First-principles data

compound & case & functional & remark & lower end of the Ru–Ru bond-length range [Å] & largest bond length d(Ru–Ru) [Å] & d(Ru–Cl_ads) [Å] \\
\hline
bare Ru(0001) & surface Ru atom (bonded to 9 Ru, and to Cl of the adsorbate; level with the adsorbate-free surface's top heavy atom; one of 2 alike) beside intact adsorbed Si2Cl6, coverage 0.99 per nm² & r2SCAN+rVV10 & at best metastable, as a reacted form is lower & 2.61 & 2.74 & 2.61 \\